At the r²SCAN level, ScZr2TaO (P4/mmm, no. 123) shows a volume of 18 Å^3/atom.